Calculated properties

Co1 Rh1 Ru1 (space group I4mm), constrained to the RuCoNi lattice by DFT-PBEsol => mean nearest-neighbour distance 2.463 Å, ⟨d⟩ from the Rh site to its 12 NNs 2.546 Å
Co1 Ge1 Pt5 Si2 (space group Pm), +2% (001) biaxial strain, out-of-plane dimension fixed by DFT-PBEsol => mean nearest-neighbour distance 2.412 Å, d_min(Co–first shell) 2.345 Å, distance from Co to its farthest first-shell neighbor 2.408 Å
ScNbO4 (space group P21), on the lattice of YNbO4 by DFT-PBEsol => mean nearest-neighbour distance 2.013 Å, ⟨d⟩ from the Sc site to its 7 NNs 2.229 Å
As2 Cl2 Pt1 Ta1 (space group Pm), constrained to the TaPtAs2Br2 lattice by PBE+D3(BJ) => mean nearest-neighbour distance 2.510 Å, mean radius of the first coordination shell around the chlorine site 2.605 Å
As2 Se3, 2D slab, biaxial in-plane strain ε = +2.4% by DFT-PBEsol => mean nearest-neighbour distance 2.406 Å, vertical distance between the top and bottom atoms 2.910 Å, d_min(Se–first shell) 2.390 Å, distance from Se to its farthest first-shell neighbor 2.472 Å
Sb1 Sc1 Se2 Te1 (space group R3m), constrained to the SbGaSe2Te lattice by PBE+D3(BJ) => mean nearest-neighbour distance 2.781 Å, ⟨d⟩ from the Sc site to its 6 NNs 2.805 Å
ordered In0.75Ga0.25Se0.5S0.5 (space group R3m), +2.4% (0001) biaxial strain, out-of-plane dimension fixed by r2SCAN+D3(BJ) => mean nearest-neighbour distance 2.566 Å, d_min(Ga–first shell) 2.458 Å, distance from Ga to its farthest first-shell neighbor 2.631 Å
Au1 In3 P4 (space group Pmmm), constrained to the In3GaP4 lattice by DFT-PBEsol => mean nearest-neighbour distance 2.706 Å, ⟨d⟩ from the Au site to its 8 NNs 2.636 Å
ordered Ca0.5Sr0.5TiO3 (space group P4/mmm), constrained to the CaSrZr2O6 lattice by DFT-PBEsol => mean nearest-neighbour distance 2.217 Å, ⟨d⟩ from the Ti site to its 6 NNs 2.059 Å
Ag1 Cu3 Ti4 (space group Amm2), +2% (001) biaxial strain, out-of-plane dimension fixed by DFT-PBEsol => mean nearest-neighbour distance 2.631 Å, d_min(Ag–first shell) 2.699 Å, distance from Ag to its farthest first-shell neighbor 2.748 Å
Mg2 O5 Sn3 (space group I-4m2), constrained to the Mg2Zn3O5 lattice by DFT-PBEsol => mean nearest-neighbour distance 1.921 Å, ⟨d⟩ from the Sn site to its 4 NNs 2.111 Å
ordered HgS0.5Se0.5 (space group P-4m2), uniaxially strained by +1% along [001], zero transverse strain by DFT-PBEsol => mean nearest-neighbour distance 2.593 Å, d_min(Se–first shell) 2.658 Å, distance from Se to its farthest first-shell neighbor 2.658 Å
ordered WS1.5Se0.5, 2D slab, biaxial in-plane strain ε = -2% by DFT-PBE => mean nearest-neighbour distance 2.426 Å, vertical distance between the top and bottom atoms 3.349 Å, d_min(W–first shell) 2.401 Å, distance from W to its farthest first-shell neighbor 2.536 Å
Mg1 Mn1 Se2 (space group Cm), constrained to the MgMnS2 lattice by DFT-PBE => mean nearest-neighbour distance 2.597 Å, ⟨d⟩ from the Se site to its 6 NNs 2.624 Å
C2 Mo1 V1 (space group P4/mmm), constrained to the VNbC2 lattice by DFT-PBE => mean nearest-neighbour distance 2.168 Å, ⟨d⟩ from the Mo site to its 6 NNs 2.174 Å
GeSiO4 (space group Cc), -0.8% biaxial strain in the (001) plane by DFT-PBE (remark: doubtful) => mean nearest-neighbour distance 1.662 Å, distance from O to its farthest first-shell neighbor 1.771 Å